An In atom (with a share of the trapped electrons; neighbours O at 2.28 and 2.30 Å; nearest metal Zn at 3.39 Å; 3.65 Å from the defect) at an O vacancy holding one H (charge -1; as H on metal; the missing O was bonded to 2 In and 1 Ga; nearest metals Ga at 1.6 Å, In at 2.3 Å, Ga at 3.3 Å, In at 3.6 Å and In at 3.7 Å) in amorphous InGaZnO4 with a low mass density of 4.75 g cm⁻³ was studied in LAK ΔSCF on r²SCAN geometries (remark: not checked against measurements; a learned potential made the glass; metals trap two of the electrons, and in HSE06 such forms are almost never as stable as charge +1; without the cell's charged background, about 0.2 eV higher per unit of positive charge), where its In 3d core-level shift (CLS) from the mean In binding energy in the pristine film equals -0.06 eV.
An In atom (neighbours O at 2.10, 2.14, 2.14 and 2.21 Å; H at 1.80 Å; nearest metal In at 3.32 Å; 1.8 Å from the defect) at an O vacancy holding one H (charge -1; as H on metal; the missing O was bonded to 4 In; nearest metals In at 1.7 Å, In at 1.9 Å, In at 2.2 Å, In at 3.1 Å and In at 3.7 Å) in In-Ga-Zn oxide (amorphous, 10:1:1 metal atomic ratio) was studied in HSE06 ΔSCF on r²SCAN geometries (remark: not checked against measurements; a learned potential made the glass; it may ionize in a larger cell; metals trap two of the electrons, and in HSE06 such forms are almost never as stable as charge +1; without the cell's charged background, about 0.2 eV higher per unit of positive charge), where its In 3d core-level shift (CLS) from the mean In binding energy in the pristine film equals 0.17 eV.
Within PBEsol ΔSCF on HSE06 geometries, an In atom (bonded to 4 O at 2.06 to 2.31 Å and 1 N at 2.13 Å; bonded to the added N; 2.4 Å into the amorphous In2O3 from the interface) at an O vacancy with added NH (charge +2; 1.3 Å into the amorphous In2O3 from the interface) in a stack of all-amorphous HfO2-on-In2O3 stack (remark: atoms' shifts narrowly missed their lab check; one small model of the interface; includes a wider rearrangement of the stack) is found to have an In 3d core-level shift relative to the same atom in the defect-free structure of 0.18 eV, an initial-state In 3d binding energy shift relative to the same atom in the defect-free structure of 0.25 eV and an In 3d chemical shift due to final-state effects, relative to the same atom in the defect-free system of -0.07 eV.
An In atom (neighbours O at 2.10, 2.12, 2.13 and 2.19 Å; H at 1.81 Å; nearest metal Zn at 3.11 Å; 1.81 Å from the defect) at interstitial H (charge -1; as H on metal; nearest metals In at 1.8 Å, Ga at 1.9 Å, Zn at 3.3 Å, In at 3.4 Å and In at 3.4 Å) in In-Ga-Zn oxide (amorphous, 2:2:1 metal atomic ratio) was studied in LAK ΔSCF on r²SCAN geometries (remark: not checked against measurements; a learned potential made the glass; usually not the lowest form at this charge; includes a lasting rearrangement of the glass; without the cell's charged background, about 0.2 eV higher per unit of positive charge), where its In 3d core-level shift (CLS) from the mean In binding energy in the pristine film equals -0.16 eV.
An In atom (neighbours O at 2.03, 2.15, 2.16, 2.16, 2.38 and 2.55 Å; nearest metal Zn at 3.00 Å; 2.77 Å from the defect) at interstitial H (charge +1; as a hydroxyl; nearest metals In at 2.6 Å, In at 2.6 Å, In at 2.8 Å, In at 2.9 Å and In at 3.1 Å) in In-Ga-Zn oxide (amorphous, 3:1:1 metal atomic ratio) was studied in r²SCAN ΔSCF (remark: not checked against measurements; a learned potential made the glass; without the cell's charged background, about 0.2 eV higher per unit of positive charge), where its In 3d core-level shift (CLS) from the mean In binding energy in the pristine film equals 0.08 eV.
Within LAK ΔSCF on r²SCAN geometries, an In atom (neighbours O at 2.03, 2.12, 2.26 and 2.27 Å; H at 1.74 Å; nearest metal In at 3.15 Å; 1.74 Å from the defect) at an O vacancy holding two H (charge 0; as two H on metals; the missing O was bonded to 4 In; nearest metals In at 2.1 Å, In at 2.4 Å, In at 2.7 Å, In at 2.8 Å and In at 3.5 Å) in amorphous In2O3 (remark: not checked against measurements; a learned potential made the glass; includes a lasting rearrangement of the glass) is found to have an In 3d core-level shift (CLS) from the mean In binding energy in the pristine film of 0.35 eV.
An In atom (with a share of the trapped electrons; neighbours O at 2.09, 2.18, 2.24, 2.33 and 2.39 Å; nearest metal Ga at 2.59 Å; 1.96 Å from the defect) at an O vacancy (charge 0; the missing O was bonded to 1 In, 1 Ga and 1 Zn; nearest metals Ga at 1.6 Å, Zn at 1.8 Å, In at 2.0 Å, Zn at 3.4 Å and Ga at 3.5 Å) in amorphous In-Ga-Zn oxide (In:Ga:Zn = 1:2:1) was studied in r²SCAN ΔSCF (remark: not checked against measurements; a learned potential made the glass), where its In 3d core-level shift (CLS) from the mean In binding energy in the pristine film equals -0.09 eV.
An In atom (with a share of the trapped electrons; neighbours O at 2.15, 2.19, 2.41, 2.41 and 2.47 Å; nearest metal In at 2.86 Å; 1.87 Å from the defect) at an O vacancy (charge 0; the missing O was bonded to 3 In and 1 Ga; nearest metals In at 1.5 Å, In at 1.9 Å, Ga at 2.4 Å, In at 2.8 Å and Zn at 3.2 Å) in In-Ga-Zn oxide (amorphous, 2:1:1 metal atomic ratio) was studied in HSE06 ΔSCF on r²SCAN geometries (remark: not checked against measurements; a learned potential made the glass; includes a lasting rearrangement of the glass), where its In 3d core-level shift (CLS) from the mean In binding energy in the pristine film equals 0.05 eV.
Within LAK ΔSCF on r²SCAN geometries, an In atom (with a share of the trapped electrons; neighbours O at 2.19, 2.20, 2.25, 2.27 and 2.29 Å; nearest metal In at 3.04 Å; 1.97 Å from the defect) at an O vacancy (charge 0; the missing O was bonded to 3 In; nearest metals In at 1.7 Å, In at 2.0 Å, In at 2.1 Å, In at 3.7 Å and In at 3.7 Å) in amorphous In-Ga-O with In:Ga = 3:1 (remark: not checked against measurements; a learned potential made the glass; the structure isn't a minimum in HSE06; it may ionize in a larger cell) is found to have an In 3d core-level shift (CLS) from the mean In binding energy in the pristine film of -0.34 eV.
An In atom (with a share of the trapped electrons; neighbours O at 2.09, 2.24, 2.30, 2.35 and 2.61 Å; nearest metal In at 2.83 Å; 2.66 Å from the defect) at interstitial H (charge -1; as a hydroxyl; nearest metals In at 2.4 Å, In at 2.7 Å, In at 2.7 Å, In at 2.7 Å and In at 2.8 Å) in amorphous In-Zn-O with In:Zn = 5:1 was studied in r²SCAN ΔSCF (remark: not checked against measurements; a learned potential made the glass; it may ionize in a larger cell; metals trap two of the electrons, and in HSE06 such forms are almost never as stable as charge +1; without the cell's charged background, about 0.2 eV higher per unit of positive charge), where its In 3d core-level shift (CLS) from the mean In binding energy in the pristine film equals -0.43 eV.
An In atom (neighbours O at 2.06, 2.10, 2.11, 2.12 and 2.29 Å; nearest metal Ga at 3.06 Å; 2.41 Å from the defect) at an O vacancy (charge +2; the missing O was bonded to 3 In and 1 Zn; nearest metals In at 2.4 Å, In at 2.5 Å, In at 2.6 Å, Zn at 2.8 Å and In at 3.5 Å) in In-Ga-Zn oxide (amorphous, 3:1:2 metal atomic ratio) was studied in HSE06 ΔSCF on r²SCAN geometries (remark: not checked against measurements; a learned potential made the glass; without the cell's charged background, about 0.2 eV higher per unit of positive charge), where its In 3d core-level shift (CLS) from the mean In binding energy in the pristine film equals -0.01 eV.
Within LAK ΔSCF on r²SCAN geometries, an In atom (neighbours O at 2.08, 2.11, 2.11, 2.15 and 2.20 Å; nearest metal In at 3.21 Å) in In-Ga-Zn oxide (amorphous, 1:3:2 metal atomic ratio) (no defects, quench #7) (remark: not checked against measurements; a learned potential made the glass) is found to have an In 3d core-level shift (CLS) from the mean In binding energy in the pristine film of -0.45 eV.
Within LAK ΔSCF on r²SCAN geometries, an In atom (neighbours O at 2.09, 2.11, 2.12, 2.19 and 2.24 Å; nearest metal Ga at 3.25 Å; 2.36 Å from the defect) at an O vacancy (charge +2; the missing O was bonded to 2 In, 1 Ga and 1 Zn; nearest metals Zn at 2.0 Å, Ga at 2.4 Å, In at 2.4 Å, In at 2.4 Å and Zn at 3.2 Å) in In-Ga-Zn oxide (amorphous, 2:1:2 metal atomic ratio) (remark: not checked against measurements; a learned potential made the glass; includes a lasting rearrangement of the glass; without the cell's charged background, about 0.2 eV higher per unit of positive charge) is found to have an In 3d core-level shift (CLS) from the mean In binding energy in the pristine film of 0.68 eV.
Within r²SCAN ΔSCF, a metal with a share of the trapped electrons at an O vacancy holding one H (charge -1; with two electrons trapped on metals) in In-Ga-Zn oxide (amorphous, 1:4:1 metal atomic ratio) (remark: not checked against measurements; a learned potential made the glass; without the cell's charged background, about 0.2 eV higher per unit of positive charge; some sites include a lasting rearrangement of the glass; most sites are probably less stable than at charge +1) is found to have an average In 3d binding energy shift for 4 sites occupied by In, with respect to the In average in the defect-free film of -0.39 eV, a lowest In 3d chemical shift from the mean indium binding energy in the defect-free film (4 sites where the atom is indium) of -0.81 eV and an In 3d BE shift vs. the defect-free film's In mean (highest of 4 sites occupied by In) of 0.08 eV.
Within HSE06 ΔSCF, an In atom (bonded to 4 O at 2.09 to 2.36 Å and 1 In at 2.99 Å; 1.9 Å from the defect's centre; 3.5 Å into the amorphous InGa3Zn2O8 from the interface) at an O vacancy (charge 0; 4.1 Å into the amorphous InGa3Zn2O8 from the interface) in a stack of all-amorphous HfO2-on-InGa3Zn2O8 stack (remark: atoms' shifts narrowly missed their lab check; one small model of the interface; includes a wider rearrangement of the stack) is found to have an In 3d binding energy shift relative to the average inside the defect-free amorphous InGa3Zn2O8 of -0.51 eV.
Within LAK ΔSCF on r²SCAN geometries, an In atom (neighbours O at 2.11, 2.23, 2.24, 2.25 and 2.62 Å; H at 1.73 Å; nearest metal Ga at 3.12 Å; 1.73 Å from the defect) at interstitial H (charge -1; as H on metal; nearest metals In at 1.7 Å, Ga at 2.6 Å, Zn at 2.7 Å, Ga at 2.8 Å and Zn at 3.1 Å) in In-Ga-Zn oxide (amorphous, 2:1:3 metal atomic ratio) (remark: not checked against measurements; a learned potential made the glass; usually not the lowest form at this charge; includes a lasting rearrangement of the glass; without the cell's charged background, about 0.2 eV higher per unit of positive charge) is found to have an In 3d core-level shift (CLS) from the mean In binding energy in the pristine film of -0.07 eV.